Computed values

formula  symmetry  system  functional  remark  result
gas-phase reaction GeH3(CF3) → GeH3 + CF3  -  -  CCSD(T)//PBE0-D3(BJ)  -  bond dissociation enthalpy (BDE) at 298 K 321.0 kJ mol⁻¹
gaseous IF2⁺  -  singlet, cation of: iodine difluoride  ωB97X-D3(BJ)  -  stockholder (Hirshfeld) charge on I 1.08 e; net charge on each F atom from Hirshfeld population analysis -0.04 e
tetragonal (P42/nmc) phase of HfO$_{2}$ doped with Sr on 3.12% of cation sites, with 1.56% of the O sites vacant for charge compensation  -  -3% biaxial strain relative to the polar phase's (001) plane, lowest-energy orientation for this phase, one Hf$_{31}$SrO$_{63}$ SQS cell  DFT (LDA)  not checked against measurements; the tetragonal cell is distorted, and is tetragonal only on average  pseudocubic short-axis length 4.833 Å; intermediate edge length of the pseudocubic cell 5.037 Å; largest of the three pseudocubic cell lengths 5.190 Å
β-Ga$_{2}$O$_{3}$  C2/m  $\mathrm{Si_{Ga}}$–$\mathrm{V_{Ga}}$ pair, charge -1, spin 1/2, on the Ga site with 4 O at a mean 1.84 Å and the Ga site with 4 O at a mean 1.84 Å, about Cs symmetry, nucleus: Ga with 4 O at 1.83 to 1.87 Å, 4.14 Å from the atom with the most spin, mean of 2 alike  r²SCAN on HSE06 geometries  this charge is never the stable one; the isotropic part lacks core polarization; in a test radical the isotropic part was over 25% off the all-electron value  gallium-69 contact hyperfine constant -10.7 MHz; b(⁶⁹Ga) (axial hf term, A∥ = a + 2b) 0.86 MHz
bare Mo(110)  -  reaction MoO2Cl2 → MoO2Cl2* (between the inhibitors) at a full inhibitor layer of ethanethiol (bound by EtSH → C2H5S* + ½ H2; 5.9 per nm²), less one molecule per cell,, 1.54 nm² cell, gas at 10 Pa  transition-state theory on rev-vdW-DF2//r²SCAN+rVV10  not checked against measurements; from a constrained structure, not a true saddle; the adsorbed precursor is ionized, so this holds only at about one per cell; the top may be a constrained point on the way into the layer; with estimated vibrations  log10(k/s⁻¹) from the adsorbed state at 400 °C 11.2
As substituting for Si at the Σ11 (113)[1-10] symmetric tilt grain boundary in fluorite NiSi2  -  one solute atom per 0.72 nm²  DFT (r2SCAN)  not checked against measurements  change in ideal work of separation per segregant atom, Rice-Wang thermodynamic model, segregant remaining at its as-fractured site (negative if embrittling) -0.95 eV; change in the Griffith work of interfacial separation due to the solute (solute left at the site where cleavage finds it) -0.21 J m⁻²; ΔE$_{seg}$,surf vs substitutional site in bulk NiSi$_{2}$, as-cleaved solute position, negative if bound -1.53 eV
gas-phase DI channel e⁻ + InCl$_{3}$(CO) → 2e⁻ + InCl$_{2}$(CO)⁺ + Cl  -  -  PBE0-D3(BJ)//ωB97X-D3(BJ)  not checked against measurements  reaction threshold energy from thermochemistry at 0 K 11.38 eV
amorphous oxide of Ga and Zn in the atomic ratio 5:1  -  O atom (bonded to 3 Ga; 2.55 Å from the defect) at an O vacancy holding one H (charge -1; as H on metal; the missing O was bonded to 3 Ga; nearest metals Ga at 1.6 Å, Ga at 1.8 Å, Ga at 2.1 Å, Ga at 3.4 Å and Ga at 3.4 Å)  DFT (r2SCAN)  such values missed their lab check; a learned potential made the glass; metals trap two of the electrons, and in HSE06 such forms are almost never as stable as charge +1  ¹⁷O NMR quadrupolar coupling parameter C_Q 6.21 MHz; quadrupole asymmetry parameter η 0.10
Cu  Fm$\bar{3}$m  cleavage along a (111) plane doped with Mo at Cu sites, Mo coverage 4.52 atoms nm⁻² or 1 per 4 primitive 1×1 cells, no net cell charge, cleavage through a 2.06 Å interlayer gap  DFT (r2SCAN)  not checked against measurements  relaxed cleavage energy (sum over both faces) 3.15 J m⁻²
monoclinic HfO$_{2}$  -  $\mathrm{N_{O}}$–$\mathrm{H_{i}}$ pair, charge -1, spin 1/2, on the O site with 3 Hf at a mean 2.08 Å, about C1 symmetry, nucleus: Hf with 6 O at 2.11 to 2.25 Å, 1 N at 2.15 Å and 1 H at 2.39 Å, with the most spin  hybrid DFT (HSE06)  hardly checked against measurements for such a metal; this charge is never the stable one; the orbital term is left out, and may be large; the isotropic part lacks core polarization  isotropic hyperfine coupling constant of ¹⁷⁷Hf -22.9 MHz; axial hyperfine constant b of hafnium-177 with A∥ = a + 2b 6.19 MHz
V$_{2}$B$_{3}$  Cmcm  -  RPBE  not checked against measurements  a-axis ρ₀λ figure of merit in the constant-mean-free-path approximation 10.6 ×10⁻¹⁶ Ω m²; ρ₀λ product along b (constant mean free path approximation) 13.3 ×10⁻¹⁶ Ω m²; c-axis ρ₀λ figure of merit in the constant-mean-free-path approximation 8.11 ×10⁻¹⁶ Ω m²; directionally averaged resistivity–mean free path product, constant-λ approximation 10.3 ×10⁻¹⁶ Ω m²
amorphous In-Ga-Zn-O (In:Ga:Zn = 3:1:1)  -  O atom (bonded to 1 In, 2 Ga and 1 Zn; 3.40 Å from the defect) at an O vacancy holding one H (charge +1; as H on metal; the missing O was bonded to 2 In and 1 Zn; nearest metals In at 1.8 Å, Zn at 1.9 Å, In at 2.1 Å, In at 3.3 Å and Zn at 3.4 Å)  DFT (r2SCAN)  not checked against measurements; a learned potential made the glass; includes a lasting rearrangement of the glass; without the cell's charged background, about 0.2 eV higher per unit of positive charge; with the core hole its sign may differ  initial-state O 1s core-level shift (CLS) from the mean O binding energy in the defect-free film 0.16 eV; initial-state chemical shift of the O 1s XPS binding energy from the same atom's defect-free value 0.02 eV
Zr$_{6}$PtSb$_{2}$  P$\bar{6}$2m  r2SCAN-relaxed structure  PBEsol + Boltzmann transport with a constant mean free path  not checked against measurements  three-axis-averaged transverse orbital Δρ/ρ(0) at Bℓ = 100 T nm (ℓ the mean free path) 0.99 %; three-axis-averaged transverse orbital Δρ/ρ(0) at Bℓ = 1000 T nm (ℓ the mean free path) 39 %; longitudinal Lorentz-force magnetoresistance Δρ/ρ$_{0}$ (three-axis mean, B × mean free path = 100 T nm) 0.58 %; longitudinal Lorentz-force magnetoresistance Δρ/ρ$_{0}$ (three-axis mean, B × mean free path = 1000 T nm) 21 %
gas-phase electron-impact dissociative ionization e + In(SiH$_{3}$)$_{2}$ → In(SiH$_{3}$)⁺ + SiH$_{3}$ + 2e  -  -  PBE0-D3(BJ)//ωB97X-D3(BJ)  not checked against measurements  reaction threshold energy from thermochemistry at 0 K 8.39 eV
NH$_{2}$-terminated α-cristobalite SiO$_{2}$(101) (4.9 NH$_{2}$/nm²)  -  surface N atom (bonded to 2 H and Si, and to Hf of the adsorbate; donating an H bond to N; 0.4 Å below the adsorbate-free surface's top heavy atom) beside the adsorbed product of the step N-H* + Hf(NEtMe)4 → N-Hf(NEtMe)3* + HNEtMe, surface concentration Γ = 0.61 nm⁻²  PBEsol ΔSCF on r²SCAN+rVV10 geometries  its lab check passed, but had no case like this; one of several forms of this termination; the surface is metastable, as it has a lower form; the product may have lower forms  N 1s binding energy (referenced to the vacuum level of the adsorbate-free surface, calibrated to one measured line) 403.21 eV
neutral Re atom interacting with a neutral Hg atom in vacuum  -  lowest-energy state found, ratio of the interatomic potential to the unscreened nuclear repulsion  scalar-relativistic r²SCAN  not checked against measurements  interatomic screening function at 0.45 Å separation 0.0411; interatomic screening function at 0.5 Å separation 0.0318; interatomic screening function at 0.6 Å separation 0.0196; interatomic screening function at 0.7 Å separation 0.0127; interatomic screening function at 0.8 Å separation 0.00839; interatomic screening function at 0.9 Å separation 0.00565